First-principles data

Calculations on LiNCO (space group Cmcm, orthorhombic) with GGA-PBEsol yield a computed band gap of 4.24 eV.
With r2SCAN+D3(BJ)-ATM+SOC, we obtain for Zn2Ag2Y (space group I4/mmm, tetragonal) (+2.4% biaxial strain in the (110) plane, other dimensions held) a computed band gap of 0.00 eV.
With HSE12s, we obtain for WVNbSi6 (space group Fmm2, orthorhombic) a computed band gap of 0.00 eV.
With HISS, we obtain for PbCdBr2I2 (space group C2/m) (+1.12% shear strain between [010] and [001]) a computed band gap of 3.77 eV.
Calculations on CdMgO2 (space group I-42d, tetragonal) with HSE yield a computed band gap of 2.66 eV.
With HSE, we obtain for Ti4NiCu3 (space group P4mm) a computed band gap of 0.00 eV.
With DD-r2SCANH, we obtain for AlGa3P2As2 (space group R3m, rhombohedral) (+1% biaxial strain in the (11-20) plane) a computed band gap of 2.00 eV.
Calculations on In2CdTe2Se2 (space group C2, monoclinic) with r2SCAN-L yield a computed band gap of 1.10 eV.
With GW (G₀W₀@r2SCAN), we obtain for InAlN2 (space group P-4m2, tetragonal) a computed band gap of 2.28 eV. Experiment gives Al0.5In0.5N (alloy, wurtzite, P63mc) an optical gap of 2.56 eV (film, sputtered on sapphire, degenerate n-type 10^20-10^21 cm-3, Burstein-Moss shifted).
With HSEsol, we obtain for CaAs2 (space group P21/m) (remark: doubtful: the k-points may have missed a band edge, or a crossing of bands) a computed band gap of 0.17 eV.
With SG4, we obtain for LiZn2ScSe4 (space group I-42m) (at 1.5 GPa) a computed band gap of 2.14 eV.
Calculations on AgAuYIn (space group F-43m, cubic) with HSE yield a computed band gap of 0.00 eV.
With HSE12s, we obtain for Cr2YGeSi (space group I4mm, tetragonal) (remark: not the ground state) a computed band gap of 0.00 eV.
With SCAN, we obtain for MgSbS2Cl (space group C2/m) a computed band gap of 2.24 eV.
With r2SCAN+D4, we obtain for AgLi4NBr2 (space group R-3m) a computed band gap of 0.94 eV.
With HSE, we obtain for Ni2Cu3 (space group C2/m, monoclinic) (on the lattice of Mo3Ni2) a computed band gap of 0.00 eV.
Calculations on ZnMg4S2Se3 (space group Imm2, orthorhombic) (+1.5% biaxial strain in the (001) plane) with HISS yield a computed band gap of 4.06 eV.
With PBEsol+DMFT, we obtain for V2Mn3Al (space group Cmmm) (+1.6% uniaxial strain along [100], other dimensions held) a computed band gap of 0.00 eV.
With GGA-PBEsol, we obtain for In6As5N (space group P31m) (-0.5% biaxial strain in the (10-10) plane) a computed band gap of 0.00 eV.
With HSE, we obtain for Rh6TaV (space group P4/mmm, tetragonal) a computed band gap of 0.00 eV.
Calculations on ZnCdMg4O6 (space group C2/m, monoclinic) with HSE yield a computed band gap of 4.18 eV.
Calculations on KC2N2I (space group C2/m, monoclinic) with PBE0+SOC yield a computed band gap of 6.08 eV.
With HSE, we obtain for Al4FeTi3 (space group P4/mmm, tetragonal) (on the lattice of Mn3FeAl4) (remark: doubtful: it relaxed to a cell whose proportions differ from the given one's by over 8%) a computed band gap of 0.00 eV.
With GW (G₀W₀@HSE06), we obtain for Ga2SnS (space group I-42d) a computed band gap of 1.05 eV.
Calculations on Sc3WZn2 (space group P4/mmm) with HSE (remark: doubtful: it relaxed to a cell whose proportions differ from the given one's by over 8%) yield a computed band gap of 0.00 eV.
Calculations on AlSiCN (space group P3m1, trigonal) with HSE yield a computed band gap of 4.46 eV.
With LDA, we obtain for AlSCl (space group P3m1) (+1.5% uniaxial strain along [1-100]) a computed band gap of 3.44 eV.
Calculations on Ga3ScZn2O8 (space group R-3m, rhombohedral) (on the lattice of Zn2AlGa3O8) with GW (G₀W₀@r2SCAN) yield a computed band gap of 5.24 eV.
Calculations on Sr2SeH2 (space group I4/mmm, tetragonal) (+2.25% shear strain between [110] and [001]) with PBE0 yield a computed band gap of 3.82 eV.
Calculations on diyttrium trisulfide (Y2S3) (space group C2/c, monoclinic) (on the lattice of Sc2S3) with HISS+SOC yield a computed band gap of 2.21 eV. In the lab, unstrained Y2S3 (monoclinic, P21/m) shows a band gap of 2.58 eV.
With HSE, we obtain for PdRuP (space group F-43m, cubic) a computed band gap of 0.00 eV.
Calculations on GaZnPdRh (space group Cmm2, orthorhombic) with HSE yield a computed band gap of 0.00 eV.